{"compound": "ordered Cd2Sn0.5Si0.5O4", "space_group": "C2/m, #12", "method": "PW91", "theoretical band gap [eV]": 0.34}
{"compound": "Co2FeAl", "space_group": "Fm-3m", "system": "on the lattice of Co2FeSi", "method": "r2SCAN", "remark": "doubtful", "density of states within about 0.2 eV of the Fermi level [states/eV per atom]": 0.236, "spin polarisation near the Fermi level [%]": 56.20}
{"compound": "ordered Zr0.8Ti0.2N", "space_group": "R-3m, #166", "system": "ε_biax = +1% in the (0001) plane", "method": "PBEsol", "volume [Å³ per atom]": 11.5}
{"compound": "Co3Li4O12V3", "space_group": "F222, #22", "method": "PBE+U", "net magnetic moment [μB per atom]": 0.46}
{"compound": "CMnOSi", "space_group": "Cm, #8", "system": "ε_biax = -1.5% in the (001) plane", "method": "PBE", "net magnetic moment [μB per atom]": 0.00}
{"compound": "LiBeAs", "space_group": "P4/nmm", "system": "-1% uniaxial strain along [100]", "method": "PBE0@PBE", "theoretical band gap [eV]": 2.22}
{"compound": "Cd5Ga3", "space_group": "Pmmm, #47", "system": "cell parameters taken from In5Ga3", "method": "PBEsol", "density of states within about 0.2 eV of the Fermi level [states/eV per atom]": 0.397}
{"compound": "ordered Mg0.5Hg0.5Se", "space_group": "R-3m, #166", "method": "PBEsol", "volume [Å³ per atom]": 21.9}